PBEsol gives TiO₂ [P4₁2₁2] an electron effective mass of 0.92 electron masses. When TiO2 (anatase, I41/amd) is measured, the electron mass is 1 m_e (approximate). r2SCAN+D3(BJ) gives YInI [P3̄m1] a formation energy of -1.18 eV per atom. r2SCAN predicts that CaNiSi2 [Cmcm] has an elastic Debye temperature of 505.7 K. LDA gives Ba₂Sc₂O₅ [C2/m] (remark: doubtful: it includes the strain energy of another functional's geometry) a formation energy of -3.65 eV per atom. r2SCAN gives ordered Ag₅AuIn₁.₅Ga₀.₅ [Pmmm] (on the lattice of Ag10Au2In3Bi) a mean distance to the nearest neighbour of 2.947 Å and a mean distance from the Ga site to its 12 nearest neighbours of 2.965 Å. MACE-MPA-0 (machine-learned potential) gives Ba₅YN₆ [C2/m] a volume of 21.7 Å³ per atom. PBEsol predicts that CrRhNi₂ [F222] (-2.4% biaxial strain in the (001) plane) (remark: doubtful: it relaxed to a cell whose proportions differ from the given one's by over 8%) has a density of states within about 0.4 eV of the Fermi level of 1.187 states/eV per atom, a largest spin moment on one atom of 1.305 μB and a mean in-plane stress, positive in tension of -9.693 GPa. PBEsol+D3(BJ) predicts that Ge₂N₂O [Imm2] (+2% biaxial strain in the (100) plane) has a theoretical smallest direct gap of 2.775 eV.